Calculated properties

According to r2SCAN+U, Ca2CoWO6 in P21/c has a bulk modulus of 156 GPa.

According to r2SCAN meta-GGA, tetragonal IrRh2HfB in #123 has an interband imaginary permittivity ε″ at 0.5 eV of 16, an interband imaginary permittivity ε″ at 0.75 eV of 26, an interband imaginary permittivity ε″ at 1 eV of 31, an interband imaginary permittivity ε″ at 1.25 eV of 40, an interband imaginary permittivity ε″ at 1.5 eV of 25 and an interband imaginary permittivity ε″ at 2 eV of 13.

At the r2SCAN meta-GGA level, orthorhombic Pd6RhMg5 in #71 shows an interband imaginary permittivity ε″ at 0.5 eV of 83, an interband imaginary permittivity ε″ at 0.75 eV of 46, an interband imaginary permittivity ε″ at 1 eV of 45, an interband imaginary permittivity ε″ at 1.25 eV of 42, an interband imaginary permittivity ε″ at 1.5 eV of 30 and an interband imaginary permittivity ε″ at 2 eV of 19.

At the r2SCAN meta-GGA level, Sc3Au2Sn3 in P-62m shows a dNN(Au–Sn) of 2.89 Å and a dNN(Sc–Au) of 2.92 Å.

At the r2SCAN meta-GGA level, Sc6Pd5Bi in Immm shows an interband imaginary permittivity ε″ at 3 eV of 7.5 and an interband imaginary permittivity ε″ at 5 eV of 12.

According to r2SCAN meta-GGA, trigonal Rh3Mg2Te in #164 has a C_abs/V of a small sphere in water (400–700 nm) of 17 μm²/μm³ and a C_abs/V of a small sphere in water (700–1350 nm) of 5.5 μm²/μm³.

According to r2SCAN meta-GGA, YSc5 in Cm has a formation energy from the elements of 0.03 eV atom⁻¹.

According to r2SCAN+rVV10 shifted to the HSE06 gap, BaSCl in Immm has a direct-transition absorption onset at α = 1 × 10⁴ cm⁻¹ of 5.18 eV, a theoretical offset of the absorption onset above the band gap of 1.75 eV, a direct-transition absorption onset at α = 10 × 10⁴ cm⁻¹ of 5.39 eV, an α at 589 nm (direct transitions only) of 0.00 per μm and an ideal solar cell efficiency for a 0.5 μm thick absorber with direct absorption only of 0.1 %.